Calculations on Co₅Ni (P2/m) (on the lattice of NiCu5) with BEEF-vdW yield a magnetic moment per atom of 1.5 μ_B/atom.